DFT results

## ordered Sc0.5In0.5N (R-3m), under uniaxial strain of -1.5% in the [0001] direction
optB88-vdW results
mean electron effective mass: 0.76 m_e

## ordered Hf0.25Zr0.5Ti0.25O2 (Pm), +2.4% equibiaxial strain in (001)
PET-MAD-S 1.6 (machine-learned potential) results
volume: 11.7 Å³/atom

## VPt2Si3 (Pmc21), +1% equibiaxial strain in (001)
MACE-MPA-0 (machine-learned potential) results
energy relative to the unstrained cell: 2.681 meV/atom
mean in-plane stress, positive in tension: 2.905 GPa

## tetragonal PTO
HSEsol results
computed smallest direct gap: 3.520 eV